DFT results

Formula & Symmetry & Case & Theory & Remark & Isotropic hyperfine parameter a for zirconium-91 [MHz] \\
\hline
monoclinic ZrO2 & P21/c & Cl on O's site next to a vacancy of O, charge -2, spin 1/2, on the O site with 4 Zr at a mean 2.21 Å and the O site with 3 Zr at a mean 2.09 Å, about C1 symmetry, nucleus: Zr with 7 O at 2.06 to 2.25 Å, 3.44 Å from the atom with the most spin & PBEsol on HSE06 geometries & hardly checked against measurements for such a metal; much of the isotropic part may be the PAW potential's error; the isotropic part is numerically unsure by about 3 MHz; the orbital term is left out, and may be large; the isotropic part lacks core polarization & -4.92 \\